When Mg₂Pd₃Sn₃ (space group P6₃/mcm) is calculated with WC, the density of states within about 0.4 eV of the Fermi level is 0.334 states/eV per atom.
When a (110) film of Ba₃Pd₂Ge₄ (slab thickness of about 8 Å, surface indexed in the ordered cell) is calculated with rev-vdW-DF2, the work function is 3.25 eV.
We ran mTASK on oxygen-site hydrogen (HO) (4-fold site) in orthorhombic Cd₂SnO₄ (1/16 substitution) and found that its calculated widest gap near the Fermi level is 2.342 eV and its calculated gap between filled and empty levels is 0.000 eV.
We ran GGA-PBEsol on Co substituting for In (site 1 of 2) in InSb (space group Cmcm) (8.33% Co) and found that its density of states within about 0.4 eV of the Fermi level is 0.474 states/eV per atom.